Calculated properties

Q: What does DFT (r2SCAN) give for a Li dopant on a Hg site (Li$_{\mathrm{Hg}}$) in ZnHgCd$_{2}$Te$_{4}$ (R3m, no. 160) (substitution level 1/4)?
A: The lattice parameter a is 4.519 Å, the lattice constant c is 44.94 Å, the average bond length at the dopant site (4 nearest neighbors) is 2.716 Å and the lattice volume change on a per-atom basis is -1.428 %.

Task: estimate the hybrid DFT (HSE06) result for a neutral Cr-on-W antisite in WCrB (Pnma) (24-atom cell).
Answer: near-Fermi-level density of states (DOS, window half-width ≈ 0.4 eV) 0.458 states/eV per atom

Q: What does DFT (r2SCAN) give for a Fe dopant on a Ti site (Fe$_{\mathrm{Ti}}$) in L12 Pd$_{3}$Ti (substitution level 1/8)?
A: The spin polarisation of the electronic states near the Fermi level is -19.37 %, the total spin magnetic moment of the cell is 4.68 Bohr magnetons and the largest atomic spin magnetic moment is 3.664 Bohr magnetons.

Q: What does DFT (r2SCAN) give for neutral At on the Sr site (At$_{\mathrm{Sr}}$) in Sr$_{2}$PAt (R$\bar{3}$m, no. 166) (pure-element reservoirs, 28-atom supercell)?
A: The defect formation enthalpy ΔH$_{f}$ is 3.9 eV.

Task: estimate the hybrid DFT (HSE06) result for Li2RuBr6 (R-3).
Answer: computed VBM–CBM gap 0.0 eV

Q: What does DFT (PBEsol) give for the (11$\bar{2}$0) PtRbO$_{6}$I surface (P312, no. 149) (film thickness 5.2 Å)?
A: The valence band maximum below the vacuum level is 5.9 eV.

Task: estimate the hybrid DFT (HSE06) result for the (11$\bar{2}$0) Y$_{4}$SnC$_{2}$Bi surface (P$\bar{6}$m2, no. 187) (film thickness 5.4 Å).
Answer: computed VBM–CBM gap 0.0 eV

Task: estimate the DFT (r2SCAN) result for neutral Hf on the Fe site (Hf$_{\mathrm{Fe}}$) in Fe$_{3}$MoHf$_{2}$ (R$\bar{3}$m, no. 166) (pure-element reservoirs, 24-atom supercell) (remark: not the ground state).
Answer: defect formation enthalpy ΔH$_{f}$ 0.9 eV

Task: estimate the HSEsol result for a Ni dopant on an In site (Ni$_{\mathrm{In}}$) in TlSe-type GaInTe$_{2}$ (substitution level 1/8).
Answer: computed maximum gap around the Fermi energy 0.272 eV, computed energy gap between occupied and unoccupied states 0.272 eV, total spin magnetic moment of the cell 1 Bohr magnetons and largest atomic spin magnetic moment 1.023 Bohr magnetons

Q: What does r2SCAN+SOC give for neutral H at an interstitial site (H$_{\mathrm{i}}$) in NiSrSi$_{2}$ (R3m, no. 160) (32-atom supercell)?
A: The near-Fermi-level density of states (DOS, window half-width ≈ 0.4 eV) is 0.264 states/eV per atom.

Q: What does hybrid DFT (HSE06) give for the (100) CdMgSSe surface (Pmn2$_{1}$, no. 31) (film thickness 4.2 Å)?
A: The electron affinity (EA) is 3.2 eV.

Q: What does DFT (LDA) give for the (311) antifluorite Li$_{2}$O surface (film thickness 5.5 Å) (remark: doubtful: it includes the strain energy of another functional's geometry)?
A: The surface energy σ is 1.6 J/m2.

Task: estimate the DFT (r2SCAN) result for NbMg$_{2}$As$_{3}$ (Cmc2$_{1}$, no. 36).
Answer: ρ 4.273 g/cm3, average nearest-neighbor distance 2.557 Å, lattice constant b 7.748 Å and mean interatomic distance between niobium and its 4 nearest neighbouring atoms 2.519 Å

Task: estimate the DFT (r2SCAN) result for neutral Mo on the Zr site (Mo$_{\mathrm{Zr}}$) in MoZr$_{2}$Ge$_{6}$ (C222, no. 21) (36-atom supercell).
Answer: average nearest-neighbor outward relaxation at the defect site -0.053 Å and largest displacement of a host atom 0.073 Å

Q: What does r2SCAN+D3(BJ) give for a sheet of ZrCl (P$\bar{3}$m1, no. 164) (3-layer stack)?
A: The work function φ is 4.5 eV.

Task: estimate the DFT (PBEsol) result for an Al dopant on an In site (Al$_{\mathrm{In}}$) in phi-In$_{2}$Ag (I4/mcm, no. 140) (substitution level 1/16).
Answer: energy of substitution 0.3 eV

Q: What does DFT (PBEsol) give for the (100) Co$_{8}$Rh surface (I4/mmm, no. 139) (film thickness 11.2 Å)?
A: The surface energy σ is 2.8 J/m2.

Task: estimate the HISS result for Cl substituting for S in rock-salt LuS (Fm-3m) (25% Cl).
Answer: near-Fermi-level density of states (DOS, window half-width ≈ 0.4 eV) 0.330 states/eV per atom

Task: estimate the hybrid DFT (HSE06) result for a neutral Se-on-In antisite in a sheet of InSb2Se (36-atom cell, from the pure elements) (remark: doubtful: it includes the strain energy of another functional's geometry).
Answer: defect formation enthalpy ΔH$_{f}$ 1.8 eV

Q: What does DFT (r2SCAN) give for W substituting for Ti in Ti4Co7Ge6 (Im-3m) (1 in 8) (remark: doubtful: the cells may be in different spin or electronic states, so their differences needn't come from the stated change)?
A: The lattice parameter a is 7.640 Å, the average bond length at the dopant site (12 nearest neighbors) is 2.712 Å and the lattice volume change on a per-atom basis is 1.942 %.

Q: What does DFT (PBEsol) give for the (11$\bar{2}$0) RuNbGe surface (P$\bar{6}$m2, no. 187) (film thickness 6.4 Å)?
A: The computed VBM–CBM gap is 0.0 eV.

Task: estimate the DFT (PBEsol) result for SnAg$_{4}$ (I4/m, no. 87).
Answer: K$_{0}$ 105 GPa

Task: estimate the hybrid DFT (HSE06) result for a (10-11) film of Zn$_{2}$Sr (around 14 Å in thickness).
Answer: work function φ 2.6 eV

Task: estimate the r2SCAN+SOC result for neutral H at an interstitial site (H$_{\mathrm{i}}$) in IrLa$_{6}$P$_{2}$Se$_{3}$ (P$\bar{1}$, no. 2) (36-atom supercell).
Answer: near-Fermi-level density of states (DOS, window half-width ≈ 0.4 eV) 0.479 states/eV per atom